Calculated properties

hydroxylated α-cristobalite SiO₂(101) (single silanols, 4.9 OH/nm²), reaction Ge-O-H* + InMe3 → Ge-O-InMe2* + CH4 (next cycle's ligand exchange; following O-H* + GeCl4 → O-GeCl3* + HCl and then O-GeCl3* + H2O → O-GeCl2(OH)* + HCl and then O-GeCl2(OH)* + H2O → O-GeCl(OH)2* + HCl and then O-GeCl(OH)2* + H2O → O-Ge(OH)3* + HCl; the grafted Ge is bonded to one O of the surface), simulation cell of area 1.63 nm² / HSE06-D3(BJ)//r²SCAN+rVV10 with a ωB97M-V cluster correction (remark: r2SCAN+rVV10 missed its lab check on barriers) / E(TS) − E(adsorbed reactants): 0.83 eV / relative energy of the TS (separated reactants = 0): -0.12 eV / E_a,rev (from adsorbed products): 1.62 eV / effective activation barrier E_eff (maximum height of any state above any preceding state, desorption included): 0.83 eV